{"formula": "a Si vacancy near the interface of SiO2 on 4H-SiC(11-20)", "case": "5.3 Å into the 4H-SiC from interface 1, at a site bonded to 4 C", "xc": "hybrid DFT (HSE06)", "remark": "one site in one model; the defect moves or rebonds away from this site", "spin-only total magnetic moment of the supercell, charge state +2 [μ_B]": 0.00, "shortest C-C distance across the vacancy in charge state +2 [Å]": 1.51}